Computed values

the gas-phase ion-pair formation e⁻ + SnH3(CF3) → SnH2(CF3)⁺ + H⁻ + e⁻ | PBE0-D3(BJ)//ωB97X-D3(BJ) (remark: not checked against measurements) | thermochemical threshold energy at 0 K: 10.51 eV
dissociative (e,2e) reaction of gas-phase CF3CHF leading to neutral C2HF3 and the F⁺ ion, parent molecule: 1,2,2,2-tetrafluoroethyl radical | CCSD(T)//ωB97X-D3(BJ) (remark: not checked against measurements) | thermochemical threshold energy at 0 K: 20.18 eV